Computed values

Task: estimate the rVV10 result for trigonal TiAs<sub>2</sub>O<sub>6</sub>F<sub>2</sub> in P-3, no. 147 (constrained to the TiP<sub>2</sub>O<sub>6</sub>F<sub>2</sub> lattice).
Answer: lowest optical phonon frequency at Γ (imaginary shown as negative) 87.95 1/cm

Q: What does HSE give for tetragonal K<sub>2</sub>NaZnF<sub>6</sub> in I4/m, no. 87 (remark: without LO-TO splitting)?
A: The maximum zone-center phonon frequency (no LO-TO splitting) is 487 1/cm.

Task: estimate the r²SCAN result for hexagonal Cd<sub>4</sub>Pd<sub>2</sub>GaAl in P-6m2, no. 187 (constrained to the Mg<sub>4</sub>Pd<sub>2</sub>GaAl lattice).
Answer: calculated band gap E<sub>g</sub> 0.00 eV

Q: What does WC give for tetragonal RhPt in P4/mmm, no. 123?
A: The DOS near E<sub>F</sub> (about ±0.2 eV) is 1.780 states/eV per atom.

Task: estimate the MVS result for triclinic CrWCl<sub>4</sub>F<sub>2</sub> in P-1, no. 2.
Answer: net magnetization 0.17 μB/atom

Q: What does r²SCAN give for orthorhombic ScGaAl<sub>2</sub>N<sub>4</sub> in Cmmm, no. 65 (at p = 8 GPa)?
A: The longest Ga bond length in the first coordination shell is 2.058 Å and the change in cell volume is -2.979 %.

Task: estimate the r²SCAN result for Cr4NiGaS8 in F-43m (remark: doubtful: the run may have ended in a false, metastable or unconverged electronic or spin state).
Answer: lowest optical phonon frequency at Γ (imaginary shown as negative) -404.2 1/cm

Q: What does DFT-LDA give for cubic LaRhTe in F-43m, no. 216?
A: The atomic volume is 24.2 Å³/atom.

Task: estimate the DD-r2SCANH+SOC result for trigonal Hf<sub>2</sub>TiO<sub>6</sub> in P-3m1, no. 164.
Answer: calculated band gap E<sub>g</sub> 4.59 eV

Task: estimate the PBE0-1/3 result for rhombohedral MgAl<sub>2</sub>SnO<sub>6</sub> in R3, no. 146 (+1.5% biaxial (0001) strain at constant perpendicular cell length).
Answer: calculated lowest direct bandgap 6.559 eV

Q: What does mBEEF give for CoB in P63/mmc?
A: The DOS near E<sub>F</sub> (about ±0.2 eV) is 0.174 states/eV per atom and the mean Fermi speed is 5.581 10⁵ m/s.

Q: What does PET-OMAD-S (machine-learned potential) give for tetragonal InB<sub>4</sub>P<sub>4</sub>Sb in I-4, no. 82?
A: The c<sub>44</sub> is 101.7 GPa, the ν (Hill average) is 0.230, the Vickers hardness predicted by an empirical model is 12.53 GPa, the polycrystalline longitudinal elastic wave velocity v<sub>l</sub> is 7.224 km/s, the polycrystalline transverse sound velocity is 4.277 km/s and the elastic-constant Debye temperature T<sub>D</sub> is 574.8 K.

Q: What does PET-OMAD-S (machine-learned potential) give for tetragonal SnGe<sub>4</sub>C in I-4m2, no. 119?
A: The E<sub>form</sub> is 0.45 eV per atom.

Task: estimate the HSE06+BSE result for monoclinic SnC<sub>2</sub>O<sub>4</sub> in C2/c, no. 15.
Answer: binding energy E<sub>bind</sub> of the lowest momentum-direct exciton 1.584 eV

Task: estimate the GGA-PBEsol result for orthorhombic InGa<sub>2</sub>Al<sub>2</sub>As<sub>5</sub> in Imm2, no. 44.
Answer: bulk modulus K 67 GPa

Q: What does r²SCAN give for tetragonal YTaGa in P4/nmm, no. 129?
A: The E<sub>form</sub> is -0.44 eV per atom.